Calculated properties

Task: estimate the DFT-r2SCAN result for O_P–Zn_Ga in 3C-GaP (q = 0) (remark: such values missed their lab check, which had only other elements; one k-point can split like atoms by about 0.3 eV).
Answer: ΔEB(Ga 2p) relative to the perfect crystal (initial state, mean of 3 atoms 2.8 Å from the defect centre) 0.65 eV, ΔEB(P 2p) relative to the perfect crystal (initial state, mean of 3 atoms 3.0 Å from the defect centre) -0.28 eV, ΔEB(P 2p) relative to the perfect crystal (initial state, mean of 2 atoms 3.9 Å from the defect centre) 0.08 eV, ΔEB(Ga 2p) relative to the perfect crystal (initial state, mean of 2 atoms 4.0 Å from the defect centre) -0.10 eV, ΔEB(P 2p) relative to the perfect crystal (initial state, mean of 3 atoms 4.8 Å from the defect centre) 0.02 eV and ΔEB(Ga 2p) relative to the perfect crystal (initial state, mean of 3 atoms 4.9 Å from the defect centre) -0.07 eV

Task: estimate the DFT-r2SCAN result for Mg_Ga–Si_Ga in beta-Ga2O3 (charge state 0, at two Ga sites coordinated by 6 O at 1.94–2.07 Å and 4 O at 1.84–1.87 Å, respectively) (remark: such values missed their lab check, which had only other elements).
Answer: initial-state Ga 2p BE shift vs. pristine bulk (one atom at 2.7 Å from the defect center, lower-valued of 2 distinct environments there) -0.03 eV, initial-state Ga 2p core-level binding energy shift relative to the pristine crystal for an atom 2.7 Å from the defect center (higher value of 2 inequivalent site types at that distance) 0.18 eV, initial-state Ga 2p core-level shift ΔEB with respect to the perfect crystal for the atom at 4.0 Å from the defect centre 0.29 eV, initial-state Ga 2p core-level shift ΔEB with respect to the perfect crystal for the atom at 4.1 Å from the defect centre -0.26 eV and initial-state Ga 2p core-level shift ΔEB with respect to the perfect crystal for the atom at 4.6 Å from the defect centre -0.21 eV

Task: estimate the DFT-r2SCAN result for S_As–Zn_Ga in zincblende GaAs (q = 0) (remark: such values missed their lab check, which had only other elements; one k-point can split like atoms by about 0.3 eV).
Answer: ΔEB(Ga 2p) relative to the perfect crystal (initial state, mean of 3 atoms 3.1 Å from the defect centre) 0.46 eV and ΔEB(Ga 2p) relative to the perfect crystal (initial state, mean of 2 atoms 4.2 Å from the defect centre) -0.10 eV

Q: What does DFT-r2SCAN give for F on N's site next to S on N's site in wurtzite GaN (space group P63mc) (charge +1) (remark: such values missed their lab check, which had only other elements)?
A: The initial-state Ga 2p core-level shift ΔEB with respect to the perfect crystal for the atom at 4.4 Å from the defect centre is 0.34 eV.